Computed values

Q: What does rev-vdW-DF2 give for the band of the O-H stretch of weakly hydrogen-bonded OH bonded to Si (the higher in wavenumber of 2 such; 3 modes per cell) at the reacting site before the step O-H* + HfCl4 → O-HfCl3* + HCl on hydroxylated α-cristobalite SiO2(101) (single silanols, 4.9 OH/nm²) (cell area 1.6 nm²) (remark: such values missed their lab check in r2SCAN+rVV10)?
A: The harmonic freq. (intensity-weighted avg.) is 3622 cm-1.